Calculated properties

## N vacancy near the interface of pseudomorphic Al0.5Ga0.5N on GaN(0001), 3.6 Å into GaN from interface 2, N-polarity (000-1) face of GaN touching Al0.5Ga0.5N, 4 bonds to Ga
HSE06 results
remark: one site in one model; this method missed its lab check
transition level above valence band of Al0.5Ga0.5N (+1/0): 3.38 eV
transition level below conduction band of Al0.5Ga0.5N (+1/0): 0.77 eV
transition level above valence band of GaN (0/-1): 3.17 eV
transition level below conduction band of GaN (0/-1): 0.04 eV
transition level above valence band of Al0.5Ga0.5N (0/-1): 3.45 eV
transition level below conduction band of Al0.5Ga0.5N (0/-1): 0.70 eV